First-principles data

r2SCAN+U run on NaCu2MnCl6 (space group C2/c) finished: Vzz at the Na nucleus = 0.27 ×10²¹ V/m², EFG asymmetry parameter η at the Na site = 0.78, absolute value of the nuclear quadrupole coupling constant of sodium = 0.670 MHz, max. NQR freq. (Na) = 0.368 MHz, Vzz at the Cu nucleus = 4.80 ×10²¹ V/m², EFG asymmetry parameter η at the Cu site = 1